DFT results

Formula & Space group & Case & Theory & Remark & Result \\
\hline
SnSi$_3$ & Cmcm & -2.25% biaxial strain parallel to (100) & AM05 & - & mean density of states in a window of roughly ±0.2 eV centred on E$_F$ 0.214 states/eV per atom; average in-plane normal stress (+ tensile, − compressive) -2.428 GPa \\
Mg2SeTe & R-3m & +0.5% uniaxial strain along [1-100] & DFT-r2SCAN & - & ⟨ε$_⊥$⟩ -0.111 % \\
Y$_4$SeS$_3$Cl$_4$ & Fmm2 & - & rVV10 & doubtful & harmonic mean of the directional hole effective masses 0.638 m0 \\
Ba$_2$ZnO$_2$Cl$_2$ & C2/m & - & DFT-PBEsol & - & electron effective mass m* 0.44 m0 \\
Zr$_2$HgI$_2$Br$_2$ & C2/m & - & DFT-PBEsol & - & compression modulus 15 GPa \\
TaNbPt2 & C2/m & +1.6% biaxial strain in the (001) plane & PET-MAD-S 1.6 (machine-learned potential) & - & volume per atom 16.6 Å³/atom \\
GeSbTe$_3$ & P2$_1$/m & - & r²SCAN+rVV10 & - & lowest optical phonon frequency at Γ (imaginary shown as negative) 39.09 1/cm \\
TaIrPtZn & I-4m2 & - & BEEF-vdW & - & mean density of states in a window of roughly ±0.2 eV centred on E$_F$ 0.298 states/eV per atom; average v$_F$ 2.925 10⁵ m/s \\
Cd$_2$Be$_4$S$_5$Se & R3m & - & r²SCAN+D3(BJ) & - & harmonic mean of the directional hole effective masses 0.753 m0 \\
Na2Ga2Se3Te & C2 & - & DFT-r2SCAN & - & heat of formation -0.94 eV atom⁻¹ \\
TeAsBr & P6$_3$mc & - & TASK & - & electron effective mass m* 0.32 m0 \\
Mg$_2$GeO$_4$ & Fd$\bar{3}$m & ε_[001] = +3.6%, uniaxial & DFT-PBEsol & - & energy relative to the unstrained structure 8.051 meV per atom; σ (uniaxial, tension positive) 7.354 GPa \\
VTe$_2$ & P$\bar{3}$m1 & +1.2% [1$\bar{1}$00]/[0001] shear strain & mBEEF & doubtful: the cells may be in different spin or electronic states, so their differences needn't come from the stated change & net magnetic moment μ 0.43 Bohr magnetons per atom \\
MnP-type NiSi & - & ε = +2% along [100], all other strain components zero & DFT-HSE06 & - & lowest optical phonon frequency at Γ (imaginary shown as negative) 155.9 1/cm \\
NbMo2 & Cmcm & - & DFT-HSE06 & - & lowest optical phonon frequency at Γ (imaginary shown as negative) 142.6 1/cm \\
Cu$_2$ZnPbSe$_4$ & I$\bar{4}$2m & - & AM05 & - & mean density of states in a window of roughly ±0.2 eV centred on E$_F$ 0.307 states/eV per atom \\
Zr$_4$PdZn & P4/mmm & - & DFT-PBEsol & - & volume per atom 19.5 Å³/atom \\
Cs$_2$MoOF$_5$ & I4mm & -3.6% biaxial strain parallel to (001) & DFT-r2SCAN & - & lowest optical phonon frequency at Γ (imaginary shown as negative) 58.79 1/cm \\
SrNiTeO$_6$ & P312 & - & DFT-HSE06 & - & volume per atom 13.1 Å³/atom \\
V$_5$Cu & P2/m & - & DFT (LDA) & - & mean density of states in a window of roughly ±0.4 eV centred on E$_F$ 1.186 states/eV per atom \\
Ti$_4$Al & I4/m & fixed Zr$_4$Al cell & DFT-PBEsol & - & net magnetic moment μ 0.13 Bohr magnetons per atom \\
Li$_7$O$_2$I$_3$ & I4/mmm & - & DFT-PBEsol & doubtful: two programs disagree under PBEsol & harmonic mean of the directional hole effective masses 1.764 m0 \\
ScCl$_3$ & Pm$\bar{3}$m & - & DFT-r2SCAN & - & calculated band-gap energy 3.05 eV \\
Ti$_3$ZnN & Pm$\bar{3}$m & - & WC & - & mean density of states in a window of roughly ±0.2 eV centred on E$_F$ 0.699 states/eV per atom \\